Simulation summary

Crystal  Space group  Functional  Remark  Highest zone-center phonon [cm⁻¹]
Ca2Ti2O5  P4/mmm  HSE06  without LO-TO splitting  560